First-principles data

Within LAK on r2SCAN geometries, a Zn atom (bonded to 4 O; 3.61 Å from the defect) at interstitial H (charge -1; as H on metal; nearest metals Zn at 1.6 Å, Zn at 1.7 Å, Zn at 2.5 Å, Zn at 3.0 Å and Ga at 3.0 Å) in a-Ga-Zn-O (cation ratio Ga:Zn = 1:5) (remark: such values missed their lab check; a learned potential made the glass; usually not the lowest form at this charge; includes a lasting rearrangement of the glass) is found to have a quadrupole coupling C_Q of ⁶⁷Zn of 11.8 MHz.
Within DFT-r2SCAN, a Zn atom (bonded to 4 O; 3.56 Å from the defect) at an O vacancy (charge +2; the missing O was bonded to 1 Ga and 3 Zn; nearest metals Ga at 1.8 Å, Zn at 2.2 Å, Zn at 2.3 Å, Zn at 2.3 Å and Zn at 3.1 Å) in amorphous Ga-Zn oxide (Ga:Zn = 1:2) (remark: such values missed their lab check; a learned potential made the glass) is found to have a quadrupole coupling C_Q of ⁶⁷Zn of 38.7 MHz and a field-gradient asymmetry η of 0.30.